First-principles data

According to GGA-PBEsol, an isolated sheet of BiSbTe3 (under an in-plane biaxial strain of +1.5%) (remark: without LO-TO splitting) has a top zone-centre optical mode of 164 1/cm.
According to DFT-LDA, In2NSb (#115) (remark: without LO-TO splitting) has a top zone-centre optical mode of 453 1/cm.
At the PET-OMat-S (machine-learned potential) level, AuCuPb4Sn4 (C2) (remark: without LO-TO splitting) shows a top zone-centre optical mode of 143 1/cm.
According to GGA-PBEsol, Al3Sb2P (#36) (remark: without LO-TO splitting) has a top zone-centre optical mode of 413 1/cm.
At the GGA-PBE level, Cs2AgGaF6 (#225) (remark: without LO-TO splitting) shows a top zone-centre optical mode of 496 1/cm.
At the GGA-PBEsol level, SmMn2Si2 (#139) (under biaxial strain of -3% in the (001) plane, other dimensions fixed) (remark: without LO-TO splitting) shows a top zone-centre optical mode of 416 1/cm.
According to GGA-PBEsol, LaAl2 (Fd-3m) (on the lattice of ScAl2) (remark: without LO-TO splitting) has a top zone-centre optical mode of 464 1/cm.
At the PBE+D3 level, an isolated sheet of ordered In0.5Ga0.5Se (remark: without LO-TO splitting) shows a top zone-centre optical mode of 262 1/cm.
According to PET-OMat-S (machine-learned potential), a sheet of AlN (remark: without LO-TO splitting) has a top zone-centre optical mode of 858 1/cm.
According to GGA-PBE, an isolated sheet of InTe (under an in-plane biaxial strain of -1%) (remark: without LO-TO splitting) has a top zone-centre optical mode of 198 1/cm.
At the PBEsol+D3 level, Mg3PbF8 (Pm-3m) (remark: without LO-TO splitting) shows a top zone-centre optical mode of 479 1/cm.
At the r²SCAN+D3(BJ) level, LiCuS (#216) (pressure: 4 GPa) (remark: without LO-TO splitting) shows a top zone-centre optical mode of 427 1/cm.
According to MACE-MPA-0 (machine-learned potential), CsCl-type AuZn (remark: without LO-TO splitting) has a top zone-centre optical mode of 125 1/cm.
According to GGA-PBEsol, MgCd2SeTe2 (#156) (-0.8% axial strain in the [1-100] direction) (remark: without LO-TO splitting) has a top zone-centre optical mode of 246 1/cm.
At the GGA-PBEsol level, a sheet of PbSe (+1% uniaxial strain in its plane, at right angles to a shortest lattice vector) (remark: without LO-TO splitting) shows a top zone-centre optical mode of 171 1/cm.
At the PET-MAD-S 1.6 (machine-learned potential) level, WV3P4 (#164) (remark: without LO-TO splitting) shows a top zone-centre optical mode of 455 1/cm.